Simulation summary

DFT (r2SCAN) run on Ti8BC7 (P4332), no spin finished: calculated density = 4.82 g/cm^3, energy of cohesion = 6.96 eV/atom, N(EF) = 0.206 per eV per atom
r2SCAN+U+rVV10 run on SnTi2O6 (P-31m) finished: calculated density = 5.35 g/cm^3, formation energy ΔEcp relative to the most competing phases = 41 meV/atom
DFT (r2SCAN) run on Pd15NbSe32 (P1) finished: calculated density = 6.96 g/cm^3, formation energy ΔEcp relative to the most competing phases = 57 meV/atom, energy of cohesion = 3.42 eV/atom, N(EF) = 0.20 per eV per atom
DFT (r2SCAN) run on NiYSi (Pnma) finished: calculated density = 5.73 g/cm^3, formation energy ΔEcp relative to the most competing phases = 9 meV/atom, energy of cohesion = 5.31 eV/atom, N(EF) = 0.55 per eV per atom
r2SCAN+rVV10 run on Sn3PtCa3 (C2/m) finished: calculated density = 6.02 g/cm^3, formation energy ΔEcp relative to the most competing phases = 2 meV/atom, energy of cohesion = 4.18 eV/atom, N(EF) = 0.29 per eV per atom
r2SCAN+rVV10 run on MgAg2SiTe4 (I-4) finished: calculated density = 5.26 g/cm^3, formation energy ΔEcp relative to the most competing phases = 18 meV/atom, energy of cohesion = 3.18 eV/atom
r2SCAN+rVV10 run on Ga2NiTe4 (P-3m1) finished: calculated density = 5.96 g/cm^3, formation energy ΔEcp relative to the most competing phases = 34 meV/atom, energy of cohesion = 3.31 eV/atom
DFT (r2SCAN) run on CuGaOS (P4/nmm) finished: calculated density = 4.96 g/cm^3, formation energy ΔEcp relative to the most competing phases = 134 meV/atom, energy of cohesion = 4.16 eV/atom
DFT (r2SCAN) run on NbKS2 (P63/mmc) finished: calculated density = 4.04 g/cm^3, formation energy ΔEcp relative to the most competing phases = -5 meV/atom, energy of cohesion = 4.69 eV/atom
DFT (r2SCAN) run on NiRhAl2 (P4/mmm) finished: calculated density = 7.15 g/cm^3, formation energy ΔEcp relative to the most competing phases = 24 meV/atom, energy of cohesion = 5.22 eV/atom, N(EF) = 0.39 per eV per atom
DFT (r2SCAN) run on La5Ta2O12 (C2/m) finished: calculated density = 6.98 g/cm^3, formation energy ΔEcp relative to the most competing phases = 38 meV/atom, energy of cohesion = 7.23 eV/atom
r2SCAN+rVV10 run on Ag3NdTe3 (R-3) finished: calculated density = 7.24 g/cm^3, formation energy ΔEcp relative to the most competing phases = 17 meV/atom